Calculated properties

| crystal | case | functional | remark | result |
|---|---|---|---|---|
| cyclo[CH(SiI2)CHCHCHCH] adsorbed on MoSi2(112), tetragonal polymorph, Si-terminated | - | rev-vdW-DF2 | the surface itself rearranges | net Bader charge on the adsorbate -2.42 e; work function change on adsorption (one adsorbate per 1.24 nm²) -0.14 eV; highest harmonic wavenumber of the adsorbate 2982 cm-1 |
| MoO2(acac)2 adsorbed on Mo(110) precovered with 11.4 Si per nm² | 1.75 nm² cell, acac: acetylacetonate | rev-vdW-DF2 | - | net Bader charge on the adsorbate -1.58 e; work function change on adsorption -1.36 eV; highest harmonic wavenumber of the adsorbate 3114 cm-1 |
| adsorbed CH3CH(CH2)NC(CH3)NCH(CH3)CH3 on Al-terminated θ-CuAl2(001) | - | rev-vdW-DF2 | - | net Bader charge on the adsorbate -1.68 e; work function change on adsorption (one adsorbate per 1.83 nm²) -0.61 eV; highest harmonic wavenumber of the adsorbate 3144 cm-1 |
| Zr(NMe2)4 adsorbed on TiN(111), with a full layer of NH in the places of the next N | coverage 0.68 per nm², intact | r²SCAN+rVV10 | an idealized termination | net Bader charge on the adsorbate 0.03 e; work function change on adsorption 0.02 eV |
| MoF6 adsorbed on AlN(0001), with NH2 on three in four of the top Al atoms and NH3 on the rest | coverage 1.00 per nm², intact | r²SCAN+rVV10 | the gap nearly closes, so it's sensitive to the cell and method; the slab has an unscreened polarization field | net Bader charge on the adsorbate -0.39 e; vacuum level shift on adsorption 1.14 eV; magnitude of the adsorbate's Hirshfeld spin moment 0.37 μB |
| HF adsorbed on bare monoclinic ZrO2(-111) | coverage 0.75 per nm², intact | r²SCAN+rVV10 | at best metastable, as a reacted form is lower in r2SCAN+rVV10 | net Bader charge on the adsorbate -0.05 e; vacuum level shift on adsorption 0.25 eV |
| SiMe2(NMe2)2 adsorbed on Ru(0001), with a full layer of H in fcc hollows | coverage 0.99 per nm², intact | r²SCAN+rVV10 | at best metastable, as a reacted form is lower in r2SCAN+rVV10 | net Bader charge on the adsorbate 0.07 e; work function change on adsorption -0.88 eV |
| adsorbed SiCl2OC(CH3)(CHC(CH3)(O)) on CoSi2(111) with Si termination | - | rev-vdW-DF2 | - | net Bader charge on the adsorbate -1.48 e; work function change on adsorption (one adsorbate per 1.49 nm²) -0.25 eV; highest harmonic wavenumber of the adsorbate 3036 cm-1 |
| EtNH2 adsorbed on amorphous Al2O3 with 7.2 OH per nm² | coverage 0.90 per nm², intact | r²SCAN+rVV10 | one small patch, and a learned potential made the glass; the surface is metastable, as it has a lower form | net Bader charge on the adsorbate 0.03 e; vacuum level shift on adsorption -0.79 eV |
| CH3NH(ads) on Co(0001) | - | rev-vdW-DF2 | - | net Bader charge on the adsorbate -0.36 e; work function change on adsorption (one adsorbate per 0.85 nm²) -0.69 eV; highest harmonic wavenumber of the adsorbate 3307 cm-1 |
| H2 adsorption complex on clean Ti(0001) | coverage 0.84 per nm², intact | r²SCAN+rVV10 | the slab's magnetism is unchecked; the slab's magnetism is probably much exaggerated; at best metastable, as a reacted form is lower in r2SCAN+rVV10; some Bader basins are ill defined | net Bader charge on the adsorbate -0.29 e |
| OH adsorbed on the Rh(111) surface precovered with 7.9 × 10^14 O atoms/cm² | 1.01 nm² cell | rev-vdW-DF2 | the layer rearranges into a higher form than its reference, and a lower one may exist; the search may have missed a lower arrangement of the layer | net Bader charge on the adsorbate -0.35 e; work function change on adsorption -0.24 eV; highest harmonic wavenumber of the adsorbate 3538 cm-1 |
| W(C2H4)Br(ads) on W(110) | - | rev-vdW-DF2 | - | net Bader charge on the adsorbate -0.94 e; work function change on adsorption (one adsorbate per 1.14 nm²) -0.63 eV; highest harmonic wavenumber of the adsorbate 2894 cm-1 |
| Hf(N(CH3)2)4(NH) adsorbed on Hf/N-terminated HfN(100) | - | rev-vdW-DF2 | the program warned about an electronic state | net Bader charge on the adsorbate -1.50 e; work function change on adsorption (one adsorbate per 1.54 nm²) 0.03 eV; highest harmonic wavenumber of the adsorbate 3397 cm-1 |
| H2S adsorbed on amorphous SiO2 with 2.1 OSiMe3 and 2.1 OH per nm² | coverage 0.69 per nm², intact | r²SCAN+rVV10 | one small patch, and a learned potential made the glass; the surface is metastable, as it has a lower form | net Bader charge on the adsorbate 0.00 e; vacuum level shift on adsorption 0.22 eV |
| BuOH adsorbed on bare monoclinic WO3(001) | coverage 0.92 per nm², intact | r²SCAN+rVV10 | - | net Bader charge on the adsorbate 0.08 e; vacuum level shift on adsorption -0.74 eV |
| SiHMe3 adsorbed on Si(111), with one H on each top Si atom | coverage 0.87 per nm², intact | r²SCAN+rVV10 | - | net Bader charge on the adsorbate -0.01 e; vacuum level shift on adsorption 0.14 eV |
| C2H4 on an initially clean (110) surface of InP | coverage 0.68 per nm², intact | r²SCAN+rVV10 | - | net Bader charge on the adsorbate 0.04 e; vacuum level shift on adsorption -0.33 eV |
| Al(N(CH3)2)3Cl adsorbed on Al/Rh-terminated RhAl(110) | - | rev-vdW-DF2 | - | net Bader charge on the adsorbate -0.82 e; work function change on adsorption (one adsorbate per 1.77 nm²) -0.44 eV; highest harmonic wavenumber of the adsorbate 3077 cm-1 |
| SiMe3(NMe2) adsorbed on Si0.5Ge0.5(100)-(2×1), with one Cl on each dimer atom | coverage 0.82 per nm², intact | r²SCAN+rVV10 | one random arrangement of the alloy | net Bader charge on the adsorbate 0.05 e; vacuum level shift on adsorption -0.23 eV |
| TaCl5 adsorbed on a free monolayer of MoS2, with one top S in 16 missing | coverage 0.72 per nm², intact | r²SCAN+rVV10 | - | net Bader charge on the adsorbate -0.04 e; vacuum level shift on adsorption -0.03 eV |
| MgCp2 adsorbed on fluorinated monoclinic HfO2(-111), with 18.3 F per nm² | coverage 0.76 per nm², intact | r²SCAN+rVV10 | partly dissociated, with a bond stretched by over 18%; the surface is metastable, as it has a lower form; a bond of the surface opens | net Bader charge on the adsorbate 0.38 e; vacuum level shift on adsorption -1.29 eV |
| ZrCp(NMe2)3 adsorbed on hydroxylated anatase TiO2(001), with 4.7 terminal OH per nm² | coverage 0.78 per nm², intact | r²SCAN+rVV10 | the real surface's reconstruction is left out; at best metastable, as a reacted form is lower in r2SCAN+rVV10 | net Bader charge on the adsorbate 0.21 e; vacuum level shift on adsorption -1.35 eV |
| Si2H6(ads) on bare cubic-phase TaN(100), distorted | coverage 0.65 per nm², intact | r²SCAN+rVV10 | distant slab atoms move, so it may depend on the cell's size; the thin slab distorts; the surface is metastable, as it has a lower form; at best metastable, as a reacted form is lower in r2SCAN+rVV10; some Bader basins are ill defined | net Bader charge on the adsorbate 0.09 e |
| Mo(HBr)(NH) adsorbed on Mo/N-terminated β-Mo2N(001) | - | rev-vdW-DF2 | - | net Bader charge on the adsorbate -0.34 e; work function change on adsorption (one adsorbate per 1.08 nm²) -0.65 eV; highest harmonic wavenumber of the adsorbate 3379 cm-1 |
| Ru(EtCp)2 adsorbed on diamond(100)-(2×1), with one H on each dimer atom | coverage 0.99 per nm², intact | r²SCAN+rVV10 | - | net Bader charge on the adsorbate -0.01 e; vacuum level shift on adsorption -0.02 eV |
| CH2NH2 adsorbed on Ir(111) | - | rev-vdW-DF2 | - | net Bader charge on the adsorbate 0.06 e; work function change on adsorption (one adsorbate per 1.03 nm²) -1.03 eV; highest harmonic wavenumber of the adsorbate 3415 cm-1 |
| CCN adsorbed on Al/Ni-terminated NiAl(110) | - | rev-vdW-DF2 | - | net Bader charge on the adsorbate -1.55 e; work function change on adsorption (one adsorbate per 0.94 nm²) 1.13 eV; highest harmonic wavenumber of the adsorbate 2114 cm-1 |
| HF on GaN(0001) with 0.75 F per top Ga atom | coverage 0.95 per nm², intact | r²SCAN+rVV10 | partly dissociated, with a bond stretched by over 18%; the slab has an unscreened polarization field; a bond of the surface opens | net Bader charge on the adsorbate 0.01 e; vacuum level shift on adsorption 0.00 eV |
| MgCp2 adsorbed on bare amorphous InGaZnO4 | coverage 0.86 per nm², intact | r²SCAN+rVV10 | partly dissociated, with a bond stretched by over 18%; one small patch, and a learned potential made the glass; at best metastable, as a reacted form is lower in r2SCAN+rVV10 | net Bader charge on the adsorbate 0.50 e; vacuum level shift on adsorption -0.55 eV |
| SiCl2 adsorbed on Si-terminated C54 TiSi2(111) with 17.6 × 10¹⁴ atoms/cm² of predeposited Si | 1.36 nm² cell | rev-vdW-DF2 | the surface itself rearranges; the layer rearranges into a lower form than its reference; the layer has a lower arrangement that the search missed; the search may have missed a lower arrangement of the layer | net Bader charge on the adsorbate -0.18 e; work function change on adsorption 0.34 eV; highest harmonic wavenumber of the adsorbate 511 cm-1 |
| CH3CHCH adsorbed on Ru/Si-terminated CsCl-type RuSi(110) | - | rev-vdW-DF2 | - | net Bader charge on the adsorbate -0.90 e; work function change on adsorption (one adsorbate per 0.97 nm²) -0.55 eV; highest harmonic wavenumber of the adsorbate 3020 cm-1 |